DFT results

Compound & Symmetry & System & Functional & Remark & ⁶⁹Ga isotropic hyperfine coupling [MHz] & ⁶⁹Ga anisotropic hyperfine parameter b (A∥ = a + 2b) [MHz] \\
\hline
β-Ga$_2$O$_3$ & C2/m, #12 & $\mathrm{C_{O}}$–$\mathrm{Fe_{Ga}}$ center, charge +1, spin 2, on the Ga site with 6 O at a mean 2.00 Å and the O site with 3 Ga at a mean 1.87 Å, about Cs symmetry, nucleus: Ga with 3 O at 1.83 to 1.90 Å and 1 C at 1.99 Å, 3.32 Å from the atom with the most spin, mean of 2 alike & r2SCAN on HSE06 geometries & may be spin-contaminated; the isotropic part lacks core polarization; in a test radical the isotropic part was over 25% off the all-electron value & 20.0 & -1.42 \\